Calculated properties

r2SCAN on r2SCAN+rVV10 geometries gives one He atom in GeS2 glass (one amorphous cell, at the diffusion path's bottleneck, nearest atom 2.49 Å from its center in the gas-free matrix, minimum penetrant–matrix distance He–S 2.69 Å) (remark: not checked against measurements; a learned potential made the glass) a percolation barrier for permeation through the glass, measured from the free gas of 0.30 eV and an activation energy for diffusion, from the most stable site to the top of the easiest path through the glass of 0.29 eV.

ωB97M-V/C-PCM//B3LYP-D4 gives the wet-chemical oxidation of SiGe by aqueous H2O2 as modeled at the Ge-Ge bond of the Ge(GeH3)(SiH3)(OH)-GeH3 cluster (with 3 extra water molecules treated explicitly, 1 mol L⁻¹ etchant, oxidation via a multistep mechanism) (remark: this method missed its lab check) a relative Gibbs energy of the pre-reactive complex (25 °C, separated reactants as zero) of 27.6 kJ mol⁻¹, a G_rel of the intermediate (adduct, 25 °C, separated reactants as reference) of 116.7 kJ mol⁻¹, a ΔG(TS2) vs. separated reactants (Ge–O formation, Ge–Ge and O–O scission, H transfer, 25 °C) of 155.3 kJ mol⁻¹ and a relative Gibbs energy of the post-reaction complex (25 °C, separated reactants as zero) of -338.0 kJ mol⁻¹.

rev-vdW-DF2 with HSE06 band edges gives a Ge_{Li} center in LiNbO3-type lithium tantalate (Δμ_i = 0 for all elements, relative to the elemental phases) (remark: not checked against measurements) a defect formation enthalpy with the Fermi energy at midgap of 1.24 eV and an equilibrium charge state for a mid-gap Fermi level of 3 e.

rev-vdW-DF2 gives one chlorine atom substituting for silicon in the uppermost plane of the silicon-terminated (112) face of tetragonal WSi2 (structural relaxation displaces chlorine from the site) (remark: metastable, as the impurity lies lower away from the site) a vertical offset of Cl above the highest atoms of the clean substrate of 0.99 Å, an off-centre displacement of the chlorine atom of 1.53 Å, a distance between Cl and the closest W atom of 2.41 Å, a q_Bader(Cl) of -0.56 e and a Δr_max (host atoms) of 0.30 Å.

transition-state theory with Eckart tunneling on r2SCAN-D4//ωB97X-D3(BJ) gives the gas-phase abstraction Co(tmeda)Cl2 + H → Co(CH3N(CH3)CH2CHN(CH3)CH3)Cl2 + H2 (tmeda: tetramethylethylenediamine) (remark: not checked against measurements; spin-contaminated; part of the path wasn't followed, so the barrier may be higher) a log10 k at 100 °C (high-pressure limit, k in cm³ molecule⁻¹ s⁻¹) of -9.1, a log10 k at 200 °C (high-pressure limit, k in cm³ molecule⁻¹ s⁻¹) of -9.3, a log10 k at 300 °C (high-pressure limit, k in cm³ molecule⁻¹ s⁻¹) of -9.5 and a log10 k at 400 °C (high-pressure limit, k in cm³ molecule⁻¹ s⁻¹) of -9.6.

CCSD(T)-corrected RPA+rSE//r2SCAN+rVV10 gives HF on β-Si3N4(0001) with 6.0 H atoms bonded to surface Si and 6.0 NH groups per nm² (molecular adsorbate, areal density 0.67 nm⁻²) (remark: not checked against measurements) a ΔE_ads (negative means binding) of -0.36 eV.

rev-vdW-DF2//r2SCAN+rVV10 predicts that the reaction RuO4 → RuO3* + O* at a full inhibitor layer of benzotriazole (bound by benzotriazole → C6H5N3*; 1.9 per nm²), less one molecule per cell, on bare Ru(0001) (1.57 nm² cell) (remark: not checked against measurements; from a constrained structure, not a true saddle) has an E_TS relative to the separated reactants of -4.48 eV and a transition-state destabilization by the inhibitor (positive if raised), inhibited minus uninhibited surface at their respective best sites of 0.06 eV.

r2SCAN+rVV10//rev-vdW-DF2 gives the elementary step cyclo[CH(SiH3)CHCHCHCH]_ads → Cp_ads + SiH3_ads at the silicon-terminated TaSi2(10-12) surface (remark: the same calculation in rev-vdW-DF2 missed its lab check) a transition-state energy relative to the gas-phase reactant of -1.02 eV.